Simulation summary

Within GGA-PBEsol, Ag2ZnGeTe4 [I-42m] is found to have a DOS near EF (about ±0.2 eV) of 0.133 states/eV per atom.
Within N12, barium metavanadate [Pbam] is found to have a formation energy from the elements of -2.45 eV atom⁻¹. Experiment gives BaV2O6 (C222) a formation enthalpy of -2.6279 eV/atom (298 K).
In4NP2Sb [P3m1] was studied in DFT-LDA, where its cell volume per atom equals 24.1 Å3/atom.
InHgBi2As2 [Pm] was studied in HSE, where its cell volume per atom equals 27.5 Å3/atom.
Within r²SCAN+rVV10+SOC, TeSe3O8 [Ama2] (-2% uniaxial strain along [010]) is found to have a cell volume per atom of 14.7 Å3/atom.
TaMo8 [I4/mmm] (at 3 GPa) was studied in MACE-MPA-0 (machine-learned potential), where its cell volume per atom equals 15.8 Å3/atom.
Within GGA-PBEsol, SrCuGa [P4/nmm] (on the lattice of SrRhGa) is found to have a DOS near EF (about ±0.2 eV) of 0.702 states/eV per atom, a Drude plasma energy ħω_p averaged over directions of 4.216 eV, a bare in-plane plasma frequency ωp,ab of 4.852 eV, a Drude plasma frequency for light polarized along c of 2.499 eV, a mean ρ0 × λ over crystal directions of 14.19 10⁻¹⁶ Ω m² and a ρ0λ within the basal plane of 10.63 10⁻¹⁶ Ω m².
Al2NP [P3m1] was studied in GGA-PBEsol, where its cell volume per atom equals 15.0 Å3/atom.